DFT results

Calculations on AlClI2 on aluminum-terminated D0₂₃-structured ZrAl3(110) with detailed balance with unit sticking on rev-vdW-DF2 (remark: this method missed its lab check on binding energies; some starts fell apart, so it may be short-lived) yield a log10 of the desorption rate constant in s⁻¹ (200 °C) of -8.7, a log10 of the desorption rate constant in s⁻¹ (300 °C) of -4.2 and a log10 of the desorption rate constant in s⁻¹ (400 °C) of -1.1.

Calculations on Al(N(CH3)2)2(Me-amd) adsorbed on Al-terminated NiAl(100) (Me-amd: N,N'-dimethylacetamidinate) with detailed balance with unit sticking on rev-vdW-DF2 (remark: this method missed its lab check on binding energies) yield a log10 of the desorption rate constant in s⁻¹ (200 °C) of -19.2, a log10 of the desorption rate constant in s⁻¹ (300 °C) of -11.8 and a log10 of the desorption rate constant in s⁻¹ (400 °C) of -6.6.

Calculations on CH3Cl adsorbed on Al-terminated Ni2Al3(10-11) with detailed balance with unit sticking on optB88-vdW//rev-vdW-DF2 (remark: the same calculation in rev-vdW-DF2 missed its lab check on binding energies) yield a log10 of the desorption rate constant in s⁻¹ (200 °C) of 10.1, a log10 of the desorption rate constant in s⁻¹ (300 °C) of 10.8 and a log10 of the desorption rate constant in s⁻¹ (400 °C) of 11.2.